DFT results

Task: estimate the DFT (r2SCAN) result for Ag substituting for In in Mg5PdIn (P4/mmm) (1 in 4).
Answer: lattice parameter a 4.558 Å, c-axis length 7.030 Å, average of the 12 shortest interatomic distances from the doping site 3.074 Å and relative change in volume per atom -1.207 %

Q: What does DFT (r2SCAN) give for Ga2AlP3 (C222)?
A: The volume is 20.3 A^3/atom.

Q: What does r2SCAN+rVV10 give for a lanthanum-on-niobium substitution (La(Nb)) in A15 niobium-tin (Pm3̄n) (substitution level 1/24)?
A: The substitution energy is 1.94 eV.

Q: What does hybrid DFT (HSE06) give for the (100) surface plane of gadolinium aluminate perovskite (t_film = 8.0 Å)?
A: The valence band maximum below the vacuum level is 7.18 eV.

Q: What does DFT-PBEsol give for a neutral carbon monovacancy (V(C)) (site 4 of 5) in MoZr₂Hf₂C₅ (R3m) (30-atom cell, μi = μi(pure element))?
A: The formation energy is -0.47 eV.

Task: estimate the DFT (r2SCAN) result for AuCs₃Ge₄ (Pmmn).
Answer: E_form -0.35 eV atom⁻¹

Q: What does DFT (r2SCAN) give for the (100) surface of WCrB (Immm) (6.1 Å film)?
A: The computed E_gap is 0.00 eV.

Task: estimate the DFT-PBEsol result for the (110) surface of FeCo4 (I4/m) (4.4 Å film).
Answer: net magnetization 1.95 μB/atom

Q: What does DFT (r2SCAN) give for the (100) surface plane of ordered ZnS₀.₈Se₀.₂ (I4̄m2) (t_film = 7.7 Å)?
A: The computed direct band gap is 2.776 eV.

Q: What does DFT (r2SCAN) give for an indium-on-tin substitution (In(Sn)) in Sn₂Ga₃PtCa₃ (P31m) (substitution level 1/6)?
A: The N(E) within ~0.4 eV of EF is 0.386 states/eV per atom.

Q: What does DFT (r2SCAN) give for a germanium-on-copper substitution (Ge(Cu)) (4-fold site) in Cu₄O₃ (I4₁/amd) (substitution level 1/16)?
A: The substitution energy is -0.31 eV.

Q: What does r2SCAN+D3(BJ)-ATM give for Br substituting for O (6-fold site) in T′-La2CuO4 (I4/mmm) (1 in 20)?
A: The N(E) within ~0.4 eV of EF is 0.097 states/eV per atom.